Simulation summary

## uranyl hydroxide (space group Aea2)
HSE06 results
theoretical E_g^dir: 4.57 eV